DFT results

Q: What does r²SCAN give for Ca3Ag4In7 (space group C2/m)?
A: The shortest Ag–In bond length is 2.75 Å and the shortest Ca–Ag bond length is 3.26 Å.

Task: estimate the r²SCAN result for monoclinic barium zinc divanadate (space group P2_1/c, monoclinic).
Answer: electron effective mass m_n* (density of states) 9.6 m₀, conduction band effective density of states N_c at 300 K 7.5e+20 per cm³, gap to the next-higher conduction band 0.00 eV, hole effective mass 5.2 m₀, m*_DOS,h 6.0 m₀ and effective valence band density of states (300 K) 3.7e+20 per cm³

Q: What does r2SCAN+rVV10 give for hexagonal As3SrZn3 (space group P6_3/m, hexagonal)?
A: The wavelength of the reflectance dip is 660 nm and the reflectance at the dip is 15 %.

Task: estimate the r²SCAN result for trigonal Ge3S14Y6 (space group P3, trigonal).
Answer: shear modulus μ 26.7 GPa, elastic modulus 69.8 GPa, Poisson's ratio 0.31, D_calc 4.04 g/cm³, modulus of hydrostatic compression 55.7 GPa and A^U 3.6

Task: estimate the HSE result for monoclinic Fe3O14P4Sr (space group P2_1/c, monoclinic).
Answer: max abs(m) in Fe atomic spheres 3.51 μ_B

Q: What does r2SCAN+U give for trigonal Cl6LiNaW (space group P-31c, trigonal)?
A: The energy above the convex hull is 0.0 meV per atom and the D_calc is 3.31 g/cm³.

Q: What does r2SCAN+rVV10 give for monoclinic Cl3Lu2N (space group C2/m, monoclinic)?
A: The splitting of the top two valence bands is 0.51 eV.

Q: What does r2SCAN+rVV10 give for orthorhombic Cl4Fr3K (space group Cmmm, orthorhombic)?
A: The atomic volume is 40.8 Å^3/atom.

Q: What does r²SCAN give for monoclinic IrZnZr2 (space group P2_1/m, monoclinic)?
A: The CIELAB lightness L* is 77, the colour parameter a* is 3, the color parameter b* is 6 and the CIELAB chroma C* is 7.

Q: What does r²SCAN give for YZr2Ni9 (space group P4/mmm)?
A: The CIELAB lightness L* is 83, the colour parameter a* is 1, the color parameter b* is 2 and the CIELAB chroma C* is 3.

Task: estimate the r2SCAN+U+rVV10 shifted to the HSE06 gap result for triclinic VO(SeO3)·H2O (space group P-1, triclinic).
Answer: index of refraction at 43° to the a-axis for a wavelength of 589 nm 1.84, principal index of refraction at λ = 589 nm with vibration direction 33° from c 1.91 and real part of the refractive index at 589 nm with the electric field 22° off the b axis 2.05

Task: estimate the r²SCAN result for monoclinic barium molybdate(VI) (space group C2/m, monoclinic).
Answer: splitting of the top two valence bands 0.23 eV

Q: What does r²SCAN give for LaIrZn2Al (space group Imm2)?
A: The CIELAB lightness L* is 80, the colour parameter a* is 2, the color parameter b* is 5 and the CIELAB chroma C* is 5.

Task: estimate the r²SCAN result for tetragonal HfPt5Zn2 (space group I4/mmm, tetragonal).
Answer: real part ε_1 of the complex permittivity for 633 nm light 13 and imaginary permittivity ε″ at 633 nm 21

Task: estimate the r2SCAN+U result for tetragonal F6FeTh (space group I4/mmm, tetragonal).
Answer: effective valence band density of states (300 K) 1.5e+21 per cm³ and ΔE to VB top of opposite spin 1.89 eV

Q: What does r²SCAN give for monoclinic Cm3AsS5Cl2 (space group Cc, monoclinic)?
A: The mean atomic basin volume of curium from Bader analysis is 19.2 Å³, the ⟨V_Bader⟩(As) is 17.4 Å³, the ⟨V_Bader⟩(S) is 25.5 Å³ and the ⟨V_Bader⟩(Cl) is 27.4 Å³.

Task: estimate the r²SCAN result for monoclinic Eu2GeS4 (space group P2_1/m, monoclinic).
Answer: hole effective mass along the b axis 44 m₀

Q: What does r²SCAN give for cubic CuS4Zr2 (space group Fd-3m, cubic)?
A: The 11 component of the elastic stiffness tensor in Voigt notation is 136 GPa, the 12 component of the elastic stiffness tensor in Voigt notation is 74.0 GPa and the 44 component of the elastic stiffness tensor in Voigt notation is 34.7 GPa.

Q: What does r²SCAN give for CuNi3Sn2S8 (space group Imm2)?
A: The Cu 3d contribution to N(E_F) in states per eV per Cu atom is 0.53, the Ni 3d contribution to N(E_F) in states per eV per Ni atom is 0.68, the Sn 5s contribution to N(E_F) in states per eV per Sn atom is 0.025, the Sn 5p contribution to N(E_F) in states per eV per Sn atom is 0.034 and the S 3p contribution to N(E_F) in states per eV per S atom is 0.37.

Q: What does HSE give for cubic CoNbO6Sr2 (space group Fm-3m, cubic)?
A: The calculated E_g (direct) is 3.79 eV and the calculated E_gap with SO coupling is 3.76 eV.

Q: What does r2SCAN+rVV10 give for orthorhombic C18H10N2S2 (space group Pmn2_1, orthorhombic)?
A: The number of electrons in occupied 3p states per S atom is 3.9 and the occupied S 3p band center relative to the valence band maximum is -3.48 eV.

Task: estimate the r²SCAN result for hexagonal BIrY (space group P-6m2, hexagonal).
Answer: atomic volume 16.6 Å^3/atom

Q: What does r²SCAN give for orthorhombic LaMgSi3 (space group Cmcm, orthorhombic)?
A: The wavelength of the reflectance dip is 480 nm and the reflectance at the dip is 45 %.

Task: estimate the HSE result for orthorhombic B4BaSe7 (space group Pmn2_1, orthorhombic).
Answer: calculated energy band gap 3.06 eV